1. CsSiBr3 (R3m): HSE computed minimum direct band gap 1.94 eV
2. Nb2CN (I-42m): r²SCAN atomic volume 11.0 Å³/atom
3. BaGdMnAsTe₂ (Cmcm): r²SCAN computed minimum direct band gap 0.99 eV
4. Er₆AcIr₂Po₂ (Imm2): r²SCAN (remark: 4f moments left out) net spin moment 0.00 μ_B/atom
5. RbVF₄ (P4/mmm): r²SCAN+U formation energy -3.19 eV atom⁻¹
6. LiFeS₂ (Pna2₁): r²SCAN+rVV10 mass density 2.69 g/cm3, E_coh per atom 4.11 eV atom⁻¹
7. LiVF₃ (Fddd): r²SCAN+rVV10 mass density 3.46 g/cm3, E_coh per atom 4.88 eV atom⁻¹
8. Li8HfO6 (R-3): r²SCAN formation energy -2.40 eV atom⁻¹
9. Ca₂Au₃Al (P6₃/mmc): GGA-PBE net spin moment 0.00 μ_B/atom
10. Ca₂Pt₂In (C2/c): r²SCAN formation energy -0.99 eV atom⁻¹
11. GdMgTl (P6₃mc): r²SCAN net spin moment 0.00 μ_B/atom
12. Cs₂TiSiS₆ (P1̄): HSE computed minimum direct band gap 1.36 eV